Computed values

## Sr3Al2O6 in I4/mmm, (101) surface, 3.7 Å film
r²SCAN results
ionization potential: 5.04 eV

## chalcopyrite CuBS2, C_{B} center, substitution level 1/10
r²SCAN results
net spin magnetization integrated over the cell: 1 μB
max. atomic spin moment ms: 0.204 μB

## monoclinic InSbTe3 in P2/m, No. 10
LDA results
remark: doubtful: it includes the strain energy of another functional's geometry
ΔE_mix vs. R-3m In2Te3 and R-3m Sb2Te3: 0.055 meV/atom

## hexagonal intermetallic Sr5Ga2Al3Sn in P-6m2, No. 187, neutral Ga_{Al} center, cell size N_atoms = 33
PBEsol results
D(E) averaged from about 0.4 eV below to about 0.4 eV above EF: 0.382 states/eV per atom

## tetragonal copper molybdenum selenide Cu2MoSe4 in I-42m, No. 121, two-dimensional (2D) nanosheet, 1 ML
HSE12s results
remark: doubtful: the run may have ended in a false, metastable or unconverged electronic or spin state
electron affinity χ: 4.34 eV

## trigonal cesium lead bismuth chloride CsPbBiCl6 in P312, No. 149
HSE06 results
calculated largest gap near EF: 4.453 eV
calculated energy of the lowest unoccupied state relative to the highest occupied state: 4.453 eV

## tetragonal intermetallic PdZnIn4 (101) surface in P4/mmm, No. 123, 3.7-Å-thick slab
r2SCAN+SOC results
remark: doubtful
work function: 4.13 eV

## orthorhombic Zr2N2ClI in Pmm2, No. 25
r2SCAN+D3(BJ) results
calculated band gap: 1.75 eV

## rhombohedral Sc4Sb3AsO12 in R3m, No. 160
HSE12s results
calculated band gap: 4.89 eV

## monoclinic intermetallic Ir7Rh3 (010) surface in C2/m, No. 12, 3.8-Å-thick slab
LDA results
remark: doubtful: it includes the strain energy of another functional's geometry
surface energy: 3.76 J/m²

## Hf2Ta2AlC3 in P63/mmc
BEEF-vdW results
formation energy: -0.79 eV/atom

## γ-Ni2SiO4, Cu_{Si} center, substitution level 1/4
PBEsol results
net spin magnetization integrated over the cell: 13 μB
max. atomic spin moment ms: 1.460 μB

## orthorhombic indium aluminum nitride InAlN2 (010) surface in Pna2_1, No. 33, 6.6-Å-thick slab
HSE06 results
ionization potential: 6.17 eV

## monoclinic Ru3OsTe4Se4 in C2/m, No. 12
PET-MAD-S 1.6 (machine-learned potential) results
mean atomic volume: 21.1 Å³ per atom

## monoclinic Pb6SSe3Te2 in C2/m, No. 12, neutral Se_{Pb} center (site 2 of 2), cell size N_atoms = 36
PBEsol results
calculated largest gap near EF: 0.315 eV
calculated energy of the lowest unoccupied state relative to the highest occupied state: 0.315 eV

## triclinic intermetallic V3W3Mo (100) surface in P-1, No. 2, 9.2-Å-thick slab
PBEsol results
calculated band gap: 0.00 eV

## hexagonal intermetallic Y2MnGa3 (10-10) surface in P6_3/mmc, No. 194, 4.8-Å-thick slab
HSE06 results
spin polarization P close to the Fermi level: 24.04 %
max. atomic spin moment ms: 4.197 μB

## orthorhombic CuGeO3 in Pmma, No. 51, Sb_{Ge} center, 12.5% Sb doping
LDA results
remark: not the ground state; doubtful
net spin magnetization integrated over the cell: 0.000 μB
max. atomic spin moment ms: 0.000 μB

## rhombohedral sodium silver lead chloride Na2AgPbCl6 in R3, No. 146, Ca_{Na} center (site 1 of 2), substitution level 1/8
r²SCAN results
energy of substitution: -3.73 eV

## Ca2MnSnSe4 in P2/m, neutral Ca vacancy (site 2 of 2), 32-atom cell
r²SCAN results
max. atomic spin moment ms: 4.632 μB

## WAl5 in P6322
LDA results
D(E) averaged from about 0.4 eV below to about 0.4 eV above EF: 0.197 states/eV per atom

## tetragonal Y4AsTe3 (100) surface in I4/mmm, No. 139, 15.0-Å-thick slab
HSE06 results
work function: 2.88 eV

## monoclinic Bi2Sb2STe5 in P2/m, No. 10, two-dimensional (2D) nanosheet, 2 ML
r2SCAN+D3(BJ) results
ionization potential: 5.12 eV

## ZnAl2Se4 in I-42m, (101) surface, 14.6 Å film
BLYP results
remark: doubtful: it includes the strain energy of another functional's geometry
surface energy: 0.44 J/m²

## rhombohedral Cs3K2NaP3H3 in R3, No. 146
HSE06 results
mean atomic volume: 30.9 Å³ per atom

## monoclinic indium selenide In2Se (001) surface in C2/m, No. 12, 12.2-Å-thick slab
PBEsol results
calculated direct gap Eg,dir: 0.374 eV

## monoclinic magnesium cadmium zinc telluride MgCd3Zn2Te6 in Cm, No. 8
PET-OMat-S (machine-learned potential) results
Hill-averaged shear modulus GH: 15.29 GPa
VRH Young's modulus: 40.23 GPa
max. Γ phonon freq. (computed cell): 250.5 cm^-1
Poisson's ratio (Voigt–Reuss–Hill average): 0.316
longitudinal sound speed in the polycrystalline material: 3.314 km/s
polycrystalline shear wave velocity: 1.720 km/s

## monoclinic Ag2HgSiSe3Te (010) surface in Cm, No. 8, 4.2-Å-thick slab
r2SCAN+SOC results
ionization potential: 5.46 eV

## orthorhombic intermetallic TaNb2W2Mo in Cmmm, No. 65
HSE06 results
D(E) averaged from about 0.2 eV below to about 0.2 eV above EF: 0.617 states/eV per atom

## rhombohedral intermetallic Fe2Co2Al (0001) surface in R-3m, No. 166, 8.3-Å-thick slab
r²SCAN results
work function: 4.08 eV

## tetragonal Ga2GeBi (110) surface in I-42d, No. 122, 8.5-Å-thick slab
PBEsol results
remark: doubtful
work function: 4.04 eV

## orthorhombic intermetallic TiMo3 (010) surface in Immm, No. 71, 8.8-Å-thick slab
LDA results
remark: doubtful: it includes the strain energy of another functional's geometry
surface energy: 3.10 J/m²